TaZnAl2 in I-4m2, No. 119
functional: r2SCAN
isotropic aggregate V_P: 5.689 km/s
speed of sound (shear waves, polycrystal): 3.380 km/s
θ_D from the mean sound velocity: 447.2 K

Rb2TaBr6 in Fm-3m, No. 225
functional: PET-MAD-S 1.6 (machine-learned potential)
isotropic aggregate V_P: 2.244 km/s
speed of sound (shear waves, polycrystal): 1.256 km/s
θ_D from the mean sound velocity: 129.9 K